Computed values

Calculations on cubic Ra2LuRuO6 [Fm-3m, No. 225] with r2SCAN meta-GGA yield an oxygen 2p occupation number per atom of 5.1 and an occupied O 2p band center relative to the valence band maximum of -2.48 eV.
With r²SCAN+rVV10, we obtain for α-V2O5 [Pmmn, No. 59] a vanadium 3d occupation number per atom of 2.9, an occupied V 3d band center relative to the valence band maximum of -3.29 eV, an oxygen 2p occupation number per atom of 4.7 and an occupied O 2p band center relative to the valence band maximum of -2.37 eV.
With r2SCAN meta-GGA, we obtain for monoclinic WAs2 [C2/m, No. 12] a tungsten 5d occupation number per atom of 5.2, an occupied W 5d band centre relative to EF of -3.38 eV, an arsenic 4s occupation number per atom of 1.6, an occupied As 4s band centre relative to EF of -11.96 eV, an arsenic 4p occupation number per atom of 3.4 and an occupied As 4p band centre relative to EF of -4.59 eV.
Calculations on tetragonal MgAu2F12 [P-4m2, No. 115] with r²SCAN+rVV10 yield a gold 5d occupation number per atom of 7.9, an occupied Au 5d band center relative to the valence band maximum of -5.29 eV, a fluorine 2p occupation number per atom of 5.5 and an occupied F 2p band center relative to the valence band maximum of -2.51 eV.
With r²SCAN+U, we obtain for Mn2OF3 [Amm2] a manganese 3d occupation number per atom of 5.0, an occupied Mn 3d band centre relative to EF of -3.63 eV, an oxygen 2p occupation number per atom of 5.1, an occupied O 2p band centre relative to EF of -3.69 eV, a fluorine 2p occupation number per atom of 5.7 and an occupied F 2p band centre relative to EF of -5.71 eV.
With r2SCAN meta-GGA, we obtain for orthorhombic Na5CaH7 [Cmcm, No. 63] a hydrogen 1s occupation number per atom of 1.6 and an occupied H 1s band center relative to the valence band maximum of -0.90 eV.
Calculations on C9H8O2S [P21] with r²SCAN+rVV10 yield a sulfur 3p occupation number per atom of 1.7 and an occupied S 3p band center relative to the valence band maximum of -6.59 eV.
With r²SCAN+U, we obtain for cubic CaMn7O12 [Im-3, No. 204] a manganese 3d occupation number per atom of 4.9, an occupied Mn 3d band centre relative to EF of -4.69 eV, an oxygen 2p occupation number per atom of 5.1 and an occupied O 2p band centre relative to EF of -4.38 eV.
Calculations on triclinic C6H4BClFIO2 [P-1, No. 2] with r²SCAN+rVV10 yield an oxygen 2p occupation number per atom of 4.8, an occupied O 2p band center relative to the valence band maximum of -3.92 eV, an iodine 5p occupation number per atom of 3.8, an occupied I 5p band center relative to the valence band maximum of -3.34 eV, a chlorine 3p occupation number per atom of 5.4 and an occupied Cl 3p band center relative to the valence band maximum of -1.95 eV.
Calculations on triclinic KAu(SO4)2 [P-1, No. 2] with r2SCAN meta-GGA yield an oxygen 2p occupation number per atom of 4.8 and an occupied O 2p band center relative to the valence band maximum of -3.12 eV.
With r²SCAN+rVV10, we obtain for triclinic C10H6AgNO2 [P-1, No. 2] a silver 4d occupation number per atom of 9.8, an occupied Ag 4d band center relative to the valence band maximum of -2.23 eV, a carbon 2p occupation number per atom of 2.6, an occupied C 2p band center relative to the valence band maximum of -5.60 eV, an oxygen 2p occupation number per atom of 4.7 and an occupied O 2p band center relative to the valence band maximum of -4.02 eV.
Calculations on cubic Zr3Ni6Ga2 [Im-3m, No. 229] with r2SCAN meta-GGA yield a zirconium 4d occupation number per atom of 3.1, an occupied Zr 4d band centre relative to EF of -2.31 eV, a nickel 3d occupation number per atom of 8.8, an occupied Ni 3d band centre relative to EF of -2.29 eV, a gallium 4s occupation number per atom of 1.2 and an occupied Ga 4s band centre relative to EF of -7.56 eV.
With r2SCAN meta-GGA, we obtain for ScZrCoCu [F-43m] a copper 3d occupation number per atom of 9.6 and an occupied Cu 3d band centre relative to EF of -3.43 eV.
With r2SCAN meta-GGA, we obtain for orthorhombic Sc6Rh2Al [Immm, No. 71] a scandium 3d occupation number per atom of 1.8, an occupied Sc 3d band centre relative to EF of -1.59 eV, a rhodium 4d occupation number per atom of 8.5, an occupied Rh 4d band centre relative to EF of -2.99 eV, an aluminum 3p occupation number per atom of 2.8 and an occupied Al 3p band centre relative to EF of -1.94 eV.
With r2SCAN meta-GGA, we obtain for Ti3Au2In3 [P-62m] an indium 5p occupation number per atom of 2.4 and an occupied In 5p band centre relative to EF of -3.35 eV.
With r2SCAN meta-GGA, we obtain for La5Cu2Ag5 [C2/m] a lanthanum 5d occupation number per atom of 2.3, an occupied La 5d band centre relative to EF of -1.83 eV, a lanthanum 4f occupation number per atom of 0.1, an occupied La 4f band centre relative to EF of -1.78 eV, a copper 3d occupation number per atom of 9.7 and an occupied Cu 3d band centre relative to EF of -3.10 eV.